We ran harmonic transition-state theory on r2SCAN+rVV10//rev-vdW-DF2 on the reaction CH2CO* → CHCO* + H* on Ru(10-15) (remark: the same calculation in rev-vdW-DF2 missed its lab check on barriers) and found that its log10 k_f(200 °C) in s⁻¹ is 9.8, its log10 k_f(300 °C) in s⁻¹ is 10.4, its log10 k_f(400 °C) in s⁻¹ is 10.8, its log10 of the reverse rate constant in s⁻¹ at 300 °C, per site at unit coverages is 5.1 and its reactive sticking coefficient at 300 °C (log10) is 0.0.
When the prismatic stacking fault (PSF) on the (11-20) plane of InAs (P63mc) (with a shift of 1/2[1-101]) is calculated with r2SCAN (remark: not checked against measurements), the fault energy per unit area is 344 mJ/m².
When the reaction Rh(C2H5)(CO)2* + H* → Rh(CO)2* + C2H6* on the Al/Rh-terminated RhAl(110) surface is calculated with optB88-vdW//rev-vdW-DF2 (remark: the same calculation in rev-vdW-DF2 missed its lab check), the transition-state energy relative to the separately adsorbed reactants is 0.53 eV.
When the reaction O-[C5H13O2Si]* + HfCl4 → O-HfCl3* + [C5H13O2Si]Cl at a full inhibitor layer of trimethoxy(propyl)silane (bound by Si(nPr)(OMe)3 + H* → SiC5H13O2* + CH4O; 1.8 per nm²) on TiN(111) terminated by a full O overlayer where the next N plane would sit, with one H per three O (1.62 nm² cell, gas at 10 Pa) is calculated with transition-state theory on r2SCAN+rVV10 (remark: not checked against measurements; from a constrained structure, not a true saddle; the final products' energy is unknown; with estimated vibrations), the common logarithm of the net per-site reaction rate in s⁻¹ at 150 °C, competition from other reactions ignored is -42.5, the common logarithm of the net per-site reaction rate in s⁻¹ at 250 °C, competition from other reactions ignored is -34.7 and the common logarithm of the net per-site reaction rate in s⁻¹ at 350 °C, competition from other reactions ignored is -29.4.
We ran HSE06 on r2SCAN geometries on an In atom (with a share of the trapped electrons; neighbours O at 2.10, 2.16 and 2.19 Å; nearest metal In at 2.85 Å; 3.41 Å from the defect) at interstitial H (charge -1; as a hydroxyl; nearest metals In at 2.7 Å, In at 2.8 Å, In at 2.9 Å, In at 3.0 Å and In at 3.1 Å) in amorphous-phase In2O3 (remark: such values missed their lab check, which had only other elements; a learned potential made the glass; it may ionize in a larger cell; metals trap two of the electrons, and in HSE06 such forms are almost never as stable as charge +1) and found that its ¹¹⁵In C_Q is -250 MHz and its EFG asymmetry parameter η is 0.83.
We ran LDA on a parallel bilayer of WSi2N4 on MoSi2N4 sliding from AbBcBbA BcCaCcB to AbBcBbA CaAbAaC stacking (sites lettered from the bottom, anions in capitals, strained to a common lattice) (remark: not checked against measurements) and found that its in-plane lattice constant is 2.882 angstrom, its change in the electrostatic potential rise from the vacuum below to the vacuum above is -275.8 mV, its switchable vertical polarization in 2D (half the absolute difference in areal dipole density between the two states) is 1.221 pC/m, its sliding barrier (out of AbBcBbA CaAbAaC stacking) is 9.89 meV per unit cell, its sliding barrier per area (out of AbBcBbA CaAbAaC stacking) is 1.375 meV/Å² and its sliding barrier (out of AbBcBbA BcCaCcB stacking) is 9.83 meV per unit cell.
When a surface Zn atom (bonded to 3 O, and to O of the adsorbate; 3.4 Å below the adsorbate-free surface's top heavy atom) beside the adsorbed product of the step O-Zr(NEtMe)3* + H2O → O-Zr(NEtMe)2(OH)* + HNEtMe (earlier: Zr(NEtMe)4 binds at O-H and loses NEtMe as HNEtMe) on am-InGaZnO4 with a surface OH concentration of 6.9 per nm² (coverage 0.86 per nm²) is calculated with r2SCAN ΔSCF on r2SCAN+rVV10 geometries (remark: its lab check passed, but had no case like this; one small patch, and a learned potential made the glass; the surface is metastable, as it has a lower form; its calibration, in a metal, may not carry over; the product may have lower forms), the Zn 2p3/2 core-electron binding energy (CEBE) from the adsorbate-free substrate's vacuum level on a scale anchored to one measured line is 1025.86 eV.
We ran HSE06-D3(BJ)//r2SCAN+rVV10 on the etch step (*Si)2(*SiCl)SiCl → the surface without it + SiCl2(g) (SiCl2 leaving, with its neighbour's Cl; once the site has reacted with 1 Cl2) on clean silicon (100) surface with buckled Si-Si dimers and p(2×2) periodicity (1.18 nm² cell) (remark: not checked against measurements; for the first to leave a perfect terrace; it's only for a move to another site) and found that its ΔE_rxn (to adsorbed products) is 2.94 eV.
When an isolated pair of neutral N and Ru atoms (lowest electronic state found, relative to the separate atoms) is calculated with scalar-relativistic ωB97M-V (remark: not checked against measurements), the interaction potential at an internuclear distance of 1 Å is 26.81 eV, the interaction potential at an internuclear distance of 1.1 Å is 11.71 eV, the interaction potential at an internuclear distance of 1.2 Å is 3.182 eV, the interaction potential at an internuclear distance of 1.3 Å is -1.482 eV and the interaction potential at an internuclear distance of 1.4 Å is -3.772 eV.
When H elimination from cyclo[C(CH2)CCHCHCH]* to give cyclo[C(CH)CCHCHCH]* + H* on the Si-terminated (011) face of PtSi (b < a < c) is calculated with r2SCAN+rVV10//rev-vdW-DF2 (remark: not checked against measurements), the ΔE_rxn (species adsorbed separately) is -0.25 eV.
When V_Ni-mediated Sn_Ni diffusion in MnP-type NiSi (path: the lowest for long-range travel along one line) is calculated with r2SCAN (remark: a rival form or path lies close; not checked against measurements), the lowest principal component of the activation elastic dipole tensor, transition state minus the orientation average of the ground state (positive if the crystal expands) is -1.4 eV, the intermediate principal component of the activation elastic dipole, saddle point minus orientation-averaged ground state (positive if it expands the crystal) is 4.4 eV and the maximum eigenvalue of the elastic dipole difference P_saddle − ⟨P_gs⟩, with ⟨ ⟩ the average over orientations (positive = expansive) is 13.3 eV.
We ran TASK on r2SCAN geometries on crystalline InGaZnO4 (R3m) at a substitutional Ce doping level of 3.1×10²¹/cm³ (In-site fraction 25%) (crystal with Ga and Zn in separate layers, periodic array of neutral dopants, at the undoped r2SCAN lattice, no spin-orbit coupling) (remark: not checked against measurements; dopant states pin the Fermi level, so the carrier count is an estimate) and found that its band velocity relative to the undoped band's (corrected for the array's band folding, conduction band, at the level that 0.5 electrons per dopant would reach) is 1, its spectral weight kept by the unfolded band (conduction band, at the level that 0.5 electrons per dopant would reach) is 86 %, its share of the band on Ce (conduction band, at the level that 0.5 electrons per dopant would reach) is 4.3 % and its share of the band on the replaced atom before doping (conduction band, at the level that 0.5 electrons per dopant would reach) is 5.9 %.
When an isolated pair of neutral Kr and Pd atoms (lowest electronic state found, spin-unrestricted) is calculated with scalar-relativistic r2SCAN, the difference between the numbers of majority- and minority-spin electrons at 1.5 Å is 0.00, the difference between the numbers of majority- and minority-spin electrons at 1.6 Å is 0.00, the difference between the numbers of majority- and minority-spin electrons at 1.8 Å is 0.00, the difference between the numbers of majority- and minority-spin electrons at 2 Å is 0.00, the difference between the numbers of majority- and minority-spin electrons at 2.2 Å is 0.00 and the difference between the numbers of majority- and minority-spin electrons at 2.4 Å is 0.00.
We ran HSE06 on r2SCAN geometries on an In atom (with a share of the trapped electrons; neighbours O at 2.13, 2.25, 2.43 and 2.45 Å; nearest metal Zn at 2.62 Å; 3.02 Å from the defect) at interstitial H (charge -1; as a hydroxyl; nearest metals Ga at 2.4 Å, Zn at 2.5 Å, Zn at 2.5 Å, Ga at 2.8 Å and In at 3.0 Å) in amorphous In-Ga-Zn oxide (In:Ga:Zn = 1:4:1) (remark: such values missed their lab check, which had only other elements; a learned potential made the glass; it may ionize in a larger cell; metals trap two of the electrons, and in HSE06 such forms are almost never as stable as charge +1) and found that its ¹¹⁵In C_Q is -382 MHz and its EFG asymmetry parameter η is 0.31.
We ran rev-vdW-DF2 on the S monovacancy in free-standing puckered GeS monolayer (remark: an unsure charge correction; its spin or shape changed in this method; such values missed their lab check) and found that its transition level ε(2+/+) measured from the VBM is -0.45 eV, its transition level ε(2+/+) measured down from the CBM is 2.11 eV and its defect level ε(+2/+1) with respect to the vacuum level is -5.61 eV.
We ran ωB97X-D3(BJ) on gaseous SnF4(PH3) (name: tetrafluoro(phosphine)tin) and found that its shortest Sn–F bond length (central atom to ligand) is 1.893 angstrom, its longest centre–ligand distance r_max(Sn–F) is 1.911 angstrom, its r(Sn-P) is 2.656 angstrom, its minimum bond angle θ(F–Sn–F) is 99 °, its largest ∠F–Sn–F is 118 ° and its smallest ∠(F–Sn–P) is 81 °.
We ran rev-vdW-DF2 on BBB* on mixed Ru/Si-terminated RuSi(110) (CsCl structure) (remark: the surface itself rearranges) and found that its shortest B–Si bond length between adsorbate and surface is 1.94 angstrom, its shortest B–Ru bond length between adsorbate and surface is 2.13 angstrom and its longest B–B bond in the adsorbed species is 1.65 angstrom.
When the transition state for diffusion of F into the Al-terminated γ-TiAl(110) surface (indices of the four-atom cell, 1.5 F atoms/nm², between its most stable site on the surface and that up to 2.15 Å deep) is calculated with rev-vdW-DF2, the maximum host-atom displacement is 0.66 angstrom and the lattice distortion energy of the host is 1.38 eV.
We ran HSE06 on wurtzite Al0.67Sc0.33N co-doped with 4.17% C and 4.17% O on the anion sublattice (stress-free, one quasi-random Al32Sc16C2N44O2 cell) (remark: the same calculation in r2SCAN+rVV10 missed its lab check) and found that its high-frequency dielectric constant perpendicular to the c axis is 4.79 and its optical dielectric constant along the c-axis is 5.10.
When an In atom (neighbours O at 2.10, 2.12, 2.20, 2.21, 2.24 and 2.35 Å; nearest metal In at 3.14 Å; 2.74 Å from the defect) at interstitial H (charge +1; as a hydroxyl; nearest metals In at 2.5 Å, Ga at 2.7 Å, In at 2.7 Å, In at 2.9 Å and Ga at 2.9 Å) in amorphous In-Ga-Zn oxide (In:Ga:Zn = 2:1:2) is calculated with r2SCAN (remark: not checked against measurements; a learned potential made the glass; without the cell's charged background, about 0.2 eV higher per unit of positive charge; with the core hole its sign may differ), the initial-state chemical shift of the In 1s binding energy from its mean in the defect-free film is 0.17 eV and the In 1s BE shift (initial state only, same atom, defective minus pristine) is 0.34 eV.
We ran DD-r2SCAN on Re incorporated on the Si sublattice (Re_Si) in quartz (SiO2) (P3221) (net spin 4 μB at charge -1 and 3 μB at charge -2, in a metastable form at charge -2) (remark: the spin is unsure; one vibration describes it poorly; such barriers missed their lab check, and real ones can be far lower) and found that its E_b,n (classical, CC diagram, q = -1 before capture) is 0.04 eV.
When the (111) surface of RuAl (Pm-3m) (outer planes as cut: Ru/Al/Ru/Al at depths of 0.0/0.9/1.7/2.6 Å) is calculated with r2SCAN+rVV10//rev-vdW-DF2 (remark: not checked against measurements), the electron work function is 4.5 eV.
We ran PBEsol + Boltzmann transport with a constant relaxation time on Ca3Al2Ge2 (Immm) (r2SCAN structure, axes a < b < c) (remark: the same calculation in r2SCAN missed its lab check on Hall coefficients for a constant mean free path; a component's sign depends on the scattering that is assumed; so anisotropic that a polycrystal's value can lie far from the mean) and found that its weak-field ordinary Hall coefficient at 295 K with the magnetic field along the a axis is 2.71 ×10⁻¹⁰ m³/C, its ordinary low-field Hall coefficient R_H for B ∥ b at 295 K (negative for electrons) is -1.64 ×10⁻¹⁰ m³/C, its R_H (ordinary, B → 0, B ∥ c, T = 295 K, negative if electron-like) is 4.71 ×10⁻¹⁰ m³/C and its orientation-averaged normal Hall coefficient at 295 K (low field, negative for n-type conduction) is 1.93 ×10⁻¹⁰ m³/C.
We ran ωB97M-V//r2SCAN+rVV10 on the reaction [C4H10O3Si]H* + HfCl4 → [C4H10O3Si]HfCl3* + HCl at a full inhibitor layer of butyltrihydroxysilane (bound by Si(nBu)(OH)3 + NH2* → SiC4H11O3* + NH3; 3.4 per nm²) on amorphous Si3N4 with 4.3 NH2 and 4.3 NH per nm² (1.16 nm² cell) (remark: not checked against measurements; from a constrained structure, not a true saddle; its edge-sharing tetrahedra may be unusually reactive; one patch of a glass that a learned potential made; the slab has a lower form; the top may be a constrained point on the way into the layer) and found that its ΔE‡ relative to the separated reactants is -0.60 eV.